NpTe (Fm-3m), (110) surface, 10.8 Å film by LDA → magnetic moment per atom 2.27 μ_B/atom
Fe6 Pd1 (#12) by r2SCAN → magnetic moment per atom 2.41 μ_B/atom